First-principles data

bare (0001) face of ruthenium, reaction Ru(tmm)(CO)3 → C7H5O3Ru* + H* (by C-H scission; Ru(tmm)(CO)3 = tricarbonyl(trimethylenemethane)ruthenium), lateral cell area: 1.01 nm²
functional: RPBE//r²SCAN+rVV10
remark: not checked against measurements
adsorbed-product state energy with respect to the isolated reactants: -1.01 eV

slab model of the monoclinic ZrO2 (110) surface (P21/c, free-standing, 8 cation layers), each surface carrying 3 added NH3 per 39 Å²
functional: r²SCAN+rVV10
remark: not checked against measurements
avg. M–NH2 bond length (surface NH2, bound to 2 cations): 2.29 Å
average q_Bader of surface NH2 bound to 2 cations: -0.62 e
mean Bader charge on NH3 at the surface with no bonds to cations: 0.01 e
average metal–NH3 bond length of surface μ_1-NH3: 2.36 Å
mean QTAIM charge of surface NH3 with 1 nearest-neighbour cation: 0.05 e
⟨M–O⟩ bond length of 3-coordinated surface O atoms: 2.12 Å

Th at the Σ7 (321)[-111] symmetric tilt grain boundary in fcc Ir, substituting for Ir 1.4 Å from the boundary plane, one solute atom per 0.83 nm²
functional: r²SCAN
remark: this method missed its lab check
impurity segregation energy with respect to the substitutional position in bulk Ir (negative = attractive): -1.98 eV

ZrB2 [P6/mmm], AlB2-type structure, in shear on (10-11) along [-12-10], other stresses relaxed
functional: r²SCAN
Cauchy shear stress at 29.8% shear strain: 7.41 GPa

amorphous oxide with a metal composition of In:Ga:Zn = 3:1:2, O atom (of a hydroxyl; neighbours Zn at 1.97 Å (which has 3 O), In at 2.15 Å (6 O), In at 2.35 Å (5 O); H at 1.024 Å; 1.02 Å from the defect) at an O vacancy holding two H (charge +2; as one H on metal and a hydroxyl; the missing O was bonded to 1 In, 1 Ga and 2 Zn; nearest metals Zn at 1.7 Å, Ga at 2.0 Å, Zn at 2.1 Å, In at 3.0 Å and Ga at 3.4 Å)
functional: LAK on r²SCAN geometries
remark: such values missed their lab check; a learned potential made the glass; includes a lasting rearrangement of the glass
¹⁷O NMR quadrupolar coupling parameter C_Q: -3.50 MHz
electric-field-gradient (EFG) asymmetry η: 0.50

low-density non-crystalline InGaZnO4 (mass density 5.53 g/cm³), O atom (bonded to 1 In and 2 Ga; 2.55 Å from the defect) at an O vacancy (charge 0; the missing O was bonded to 2 Ga and 2 Zn; nearest metals Ga at 1.2 Å, Zn at 1.8 Å, Zn at 1.9 Å, Ga at 2.6 Å and Ga at 2.9 Å)
functional: r²SCAN
remark: such values missed their lab check; a learned potential made the glass
¹⁷O NMR quadrupolar coupling parameter C_Q: 5.02 MHz
electric-field-gradient (EFG) asymmetry η: 0.34

β-Si3N4(0001) with surface group densities of 6.0 nm⁻² (OH) and 6.0 nm⁻² (NH), reaction OH* + BuSH → SBu* + H2O (BuSH = butanethiol), lateral cell area: 1.50 nm²
functional: ωB97M-V//r²SCAN+rVV10
remark: r2SCAN+rVV10 missed its lab check on barriers; the slab has a lower form
activation energy E_a referenced to the adsorbed state: 2.63 eV
transition-state energy relative to the separated reactants: 1.98 eV

isolated Cu adatom on clean β-Mo2N(001)
functional: transition-state theory on rev-vdW-DF2
remark: the same calculation in r2SCAN+rVV10 missed its lab check on barriers
hopping rate per path in the easiest direction at 25 °C: 0.00012 s⁻¹
hopping rate per path in the easiest direction at 100 °C: 0.31 s⁻¹
hopping rate per path in the easiest direction at 250 °C: 2400 s⁻¹
hopping rate per path in the easiest direction at 400 °C: 340000 s⁻¹

OH-terminated SiO2(101) (α-cristobalite, single silanols, 4.9 OH nm⁻²), etch step (*NH)2(*O)SiF + HCl(g) → (*NH)2SiClF + *OH (HCl breaking the Si-O back bond; NH in place of two of the site's O neighbours), periodic slab with a lateral area of 1.63 nm²
functional: transition-state theory on HSE06-D3(BJ)//r²SCAN+rVV10 with a CCSD(T) cluster correction
remark: r2SCAN+rVV10 missed its lab check on barriers
base-10 logarithm of the reaction rate in s⁻¹ per unoccupied site, starting from the gaseous reactant at 1 Torr and 25 °C: -28.2
base-10 logarithm of the reaction rate in s⁻¹ per unoccupied site, starting from the gaseous reactant at 1 Torr and 250 °C: -15.2
base-10 logarithm of the reaction rate in s⁻¹ per unoccupied site, starting from the gaseous reactant at 1 Torr and 600 °C: -8.2
log10 of the elementary-step rate constant in s⁻¹ from the adsorbed state at T = 25 °C: -25.8
log10 of the elementary-step rate constant in s⁻¹ from the adsorbed state at T = 250 °C: -9.6
log10 of the elementary-step rate constant in s⁻¹ from the adsorbed state at T = 600 °C: -1.1

gas-phase reaction ZnH(OMe) → Zn(OMe) + H
functional: r²SCAN-D4//PBE0-D3(BJ)
bond-breaking enthalpy at 298 K: 330.4 kJ mol⁻¹

the gas-phase dissociative ionization e⁻ + VO2F → VO2⁺ + F + 2 e⁻
functional: B2GP-PLYP-D3(BJ)//ωB97X-D3(BJ)
remark: not checked against measurements
0 K thermochemical limit for the reaction: 13.89 eV

bare silicon (001) surface with a 2×1 reconstruction, band of the Si-H stretch of SiH bonded to two Cl and Ge (one mode per cell) at the reacting site after the step SiH2Cl2(g) → SiHCl2* + H* (at the two atoms of one dimer (bare Ge and bare Ge)), lateral cell size 2.4 nm²
functional: GGA-PBEsol
remark: not checked against measurements; the product may have lower forms
infrared intensity per cell for polarization perpendicular to the surface: 0.2 km/mol

F⁻ pathway for Si–N cleavage of the SiO_xN_y model cluster Si(OSiH3)2(OH)-NHSiH3 in water, explicit solvation by 3 further H2O, 1 mol dm⁻³ etchant, by an associative mechanism
functional: LC-ωPBE-D3(BJ)/SMD//B3LYP-D4
remark: this method missed its lab check; the change with temperature is unreliable; ωB97M-V's Si-N barriers are far below those from measured etch rates
log10 of the Eyring rate constant per bond (s⁻¹) at 80 °C and 1 M etchant: 0.4

AsBr2⁻ formation by gas-phase elimination of atomic F from AsFBr2⁻
functional: ωB97M-V//ωB97X-D3(BJ)
remark: not checked against measurements; a ground state's spin is unsure
0 K dissociation energy: 4.35 eV

3R-indium(II) selenide, Ta_i
functional: HSE
remark: a lower state may be missing; a charge may not be stable; this method missed its lab check on levels
zero-phonon line energy E_ZPL for capture of an electron by the defect with charge +3: 0.93 eV
lattice reorganization energy λ (e⁻ capture, initial q = +3): 0.10 eV
PL peak position for radiative electron capture by the +3 charge state: 0.83 eV
emission FWHM at 300 K for electron capture in charge state +3: 0.17 eV

gaseous SnMe(OMe)2, name: dimethoxo(methyl)tin
functional: B2GP-PLYP-D3(BJ)//ωB97X-D3(BJ)
remark: not checked against measurements
vertical ionization potential: 7.81 eV
ionization energy (adiabatic): 6.93 eV
E(neutral) − E(anion) with both at the neutral equilibrium geometry: 1.74 eV
adiabatic EA: 2.42 eV
E(neutral) − E(anion) at the anion's equilibrium geometry: 2.89 eV